DFT results

formula & space group & method & N(E) within ~0.2 eV of EF [states/eV per atom] & spin polarization ratio near the Fermi energy [%] & highest spin moment of any atom [μ_B] \\
\hline
orthorhombic FePdB & Ima2 & r²SCAN & 0.402 & -51.92 & 2.697 \\